Simulation summary

1. Zn$_2$Sn [#63]: r2SCAN spectral width of the indefinite-permittivity range 0.00 eV, average interband ε₂ between 800 and 2500 nm 75
2. IrPd$_5$ [#65]: r2SCAN spectral width of the indefinite-permittivity range 0.00 eV, average interband ε₂ between 800 and 2500 nm 74
3. CaCu$_4$Ga [#65]: r2SCAN spectral width of the indefinite-permittivity range 0.00 eV, average interband ε₂ between 800 and 2500 nm 25
4. Sr$_2$RuCuN [#123]: r2SCAN spectral width of the indefinite-permittivity range 0.00 eV, average interband ε₂ between 800 and 2500 nm 22
5. Y$_3$Mg$_3$Ag$_2$Zn [#189]: r2SCAN spectral width of the indefinite-permittivity range 0.00 eV, average interband ε₂ between 800 and 2500 nm 36
6. MgPtGa$_6$ [#12]: r2SCAN spectral width of the indefinite-permittivity range 0.00 eV, average interband ε₂ between 800 and 2500 nm 63
7. Ag$_3$ZnIn$_2$ [#15]: r2SCAN spectral width of the indefinite-permittivity range 0.00 eV, average interband ε₂ between 800 and 2500 nm 56
8. ThAm$_2$O$_6$ [#164]: r2SCAN spectral width of the indefinite-permittivity range 0.00 eV, average interband ε₂ between 800 and 2500 nm 4.8